## Sb2Te3, recoiling Te atom, tetradymite structure, bonded to 3 Sb, 140-atom cell at 0 K, at r2SCAN+rVV10's lattice, kicked along [-0.48 1 -0.52 -0.01], 46° from pointing at a bonded neighbour, on a line that passes 0.2 Å from the Te atom 4.3 Å ahead
r2SCAN molecular dynamics results
maximum kinetic energy of any atom other than the PKA at a recoil energy of 6.91 eV: 0.9 eV
maximum kinetic energy of any atom other than the PKA at a recoil energy of 8.29 eV: 1.6 eV
maximum kinetic energy of any atom other than the PKA at a recoil energy of 9.95 eV: 2.6 eV
maximum kinetic energy of any atom other than the PKA at a recoil energy of 11.9 eV: 3.8 eV
maximum kinetic energy of any atom other than the PKA at a recoil energy of 13.1 eV: 4.6 eV
maximum kinetic energy of any atom other than the PKA at a recoil energy of 14.3 eV: 5.5 eV